Compound	Symmetry	Case	Theory	Remark	Result
VMo2	P21/m	(001) surface, 14.9 Å film	HSE06	-	density of states within about 0.2 eV of the Fermi level 0.521 states/eV per atom
InSn2Te3	P-3m1	(11-20) surface, 8.8 Å film	LDA	doubtful: the gap is so narrow that the bands may be crossed or inverted	calculated band gap 0.13 eV